First-principles data

According to r2SCAN+rVV10//rev-vdW-DF2, the reaction TiI4* + Si* → TiI3* + SiI* on Si/Ti-terminated C54-TiSi2(131) (axes a < b < c) (remark: the same calculation in rev-vdW-DF2 missed its lab check; a lower path, on which other bonds change too, may exist) has an activation barrier from the separately adsorbed reactants of 1.60 eV.
At the r2SCAN meta-GGA level, Pt at the (530)[001] Σ17 symmetric tilt GB in bcc Mo (A = 0.87 nm² per solute) (remark: this method missed its lab check) shows a segregation energy from a substitutional site in bulk Mo (negative if bound) (most stable site) of -1.39 eV.
At the PBE0-D3(BJ)/SMD//B3LYP-D4 level, OH⁻-induced rupture of the Si–Si bond in the model SiGe cluster SiF3-Si(SiH3)(GeH3)2 in water (microsolvated by 3 extra waters, 1 mol/L etchant, associative route) (remark: this method missed its lab check; in ωB97M-V/SMD it lies below a neighboring minimum, so is no barrier from that side) shows a Gibbs energy of the third transition state relative to the separated reactants (H transfer, 25 °C) of -36.9 kJ/mol.
At the ωB97M-V//ωB97X-D3(BJ) level, the gas-phase dissociation BMe3(OMe2) → BMe2(OMe2) + CH3 (remark: not checked against measurements) shows a bond dissociation energy at 0 K of 4.32 eV.